Calculated properties

## aluminium sulfide [R-3c, no. 167], (0001) plane strained biaxially by -1.5%
PET-MAD-S 1.6 (machine-learned potential) results
elastic strain energy: 5.688 meV/atom
half-trace of the in-plane stress tensor (compression negative): -3.567 GPa

## Fe2RhCo [Cmmm], +1% biaxial strain in the (100) plane
DFT (PBEsol) results
electronic DOS in a window of about ±0.2 eV centered on the Fermi energy: 0.921 states/eV per atom
spin polarization around the Fermi energy: -62.16 %
largest on-site spin moment: 2.905 μ_B
elastic strain energy: 1.669 meV/atom
half-trace of the in-plane stress tensor (compression negative): 2.495 GPa

## Mg2LaPd9 [R-3m, no. 166], using the Mg2LaNi9 cell parameters
DFT (PBE) results
electronic DOS in a window of about ±0.4 eV centered on the Fermi energy: 0.521 states/eV per atom

## Na4BrCl3 [Pm-3m], +4.5% biaxial strain in the (001) plane
HSE06@PBE results
calculated minimum direct band gap: 5.852 eV